Computed values

[rev-vdW-DF2] Sr4PtAu (P4/mmm): formation energy = -0.6 eV per atom
[DFT-LDA] tetragonal CoNi2Cd3 (P4/mmm) (remark: doubtful: it includes the strain energy of another functional's geometry): formation energy = 0.1 eV per atom
[DFT (r2SCAN)] cubic ScCuIn (F-43m): electrons' mean free path at 300 K = 3.625 nm
[HSEsol] cubic NbAlCo4 (F-43m): density of states within about 0.2 eV of the Fermi level = 0.546 states/eV per atom
[DFT (r2SCAN)] monoclinic SrYScTe4 (P2/m), +2.4% biaxial strain in the (001) plane, other dimensions held: energy relative to the unstrained cell = 10.88 meV/atom, mean in-plane stress, positive in tension = 1.918 GPa
[SevenNet-0 (machine-learned potential)] cubic K2NaAuF6 (Fm-3m) (remark: without LO-TO splitting): highest zone-center phonon = 466 cm⁻¹
[DFT (PBEsol)] tetragonal NaGaGeSe4 (I-4): hole mass (harmonic mean over directions) = 0.785 m_e, shear modulus (Hill average) = 7.90 GPa, Young's modulus (Hill average) = 20.95 GPa, elastic constant C11 = 38.98 GPa, elastic constant C12 = 11.23 GPa, elastic constant C13 = 15.64 GPa
[DFT (PBEsol)] rhombohedral CaCuZnAl (R3m): phonon-limited resistivity at 300 K = 12 μΩ cm
[r2SCAN+D3(BJ)] rhombohedral RbK2LaBr6 (R3), -1% biaxial strain in the (0001) plane: theoretical smallest direct gap = 4.580 eV
[SCAN] hexagonal CrGa2 (P6/mmm): volume = 15 Å³ per atom
[DFT (PBEsol)] monoclinic CdZn5STe4Se (Cm) (remark: doubtful): static dielectric constant = 11
[DFT (PBEsol)] YAgTiS4 (Imma): formation energy = -1.3 eV per atom